Formula	Space group	Case	Theory	Remark	Result	measured
Al2 As3 In1	#36	neutral arsenic vacancy (next to 3 Al and 1 In), 36-atom cell	GGA-PBEsol	doubtful	M_tot per cell 0.482 Bohr magnetons; largest single-site spin moment (m_max) 0.037 Bohr magnetons	-
Ga4Te2SeS	-	neutral Ga vacancy (site 6 of 8) in a sheet, 32-atom cell	TM	doubtful	M_tot per cell 0.333 Bohr magnetons; largest single-site spin moment (m_max) 0.075 Bohr magnetons	-
Hf2 Ni1 Pd1 Si4	#6	silicon-site germanium (site 4 of 4), 1 in 16	GGA-PBEsol	-	energy of substitution 0.2 eV	-
Sc2FeS4	I41/amd	-	rMS-RPBEl	-	average DOS within approximately ±0.4 eV of the Fermi level 0.388 states/eV per atom; spin polarization around the Fermi energy -97.48 %; largest single-site spin moment (m_max) 3.341 Bohr magnetons	-
Mg3 O14 P2 Pb3 Te1	#150	phosphorus-site silicon, 1 in 4	ωB97X	doubtful: a hybrid seldom loses a moment, so this one has probably kept a false state from its start	calculated largest gap near E_F 7.171 eV; calculated energy separation between the highest filled and lowest empty states 0.000 eV; M_tot per cell 0.000 Bohr magnetons; largest single-site spin moment (m_max) 0.000 Bohr magnetons	undoped Mg3 O14 P2 Pb3 Te1 (trigonal, P321): band gap 4.96 eV
Ga1 La1 Se2	#63	-	r2SCAN+rVV10	-	calculated band gap E_g 0.0 eV	-
NiCu2Al2	-	(0001) film, about 10 Å thick (on the ordered crystal's own axes), with Mg for the outermost Al	GGA-PBEsol	doubtful	largest single-site spin moment (m_max) 0.111 Bohr magnetons	-
As1 Co1 O4	#74	(110) facet, 8.0 Å film	HSE	-	γ_surf 1.0 J/m2	-
Nb1 S4 Ta1	#10	-	HSE06+D3(BJ)	-	calculated band gap E_g 0.0 eV	-
S4 Sn1 Ti1	#14	-	PET-MAD-S 1.6 (machine-learned potential)	-	cell volume per atom 19 Å3/atom	-
SrSeO4	P21/c	(001) surface, 10.4 Å film	r²SCAN	-	calculated direct gap E_g,dir 4.508 eV	-
Sn1 W5	#65	-	PET-MAD-S 1.6 (machine-learned potential)	-	heat of formation 0.4 eV/atom	-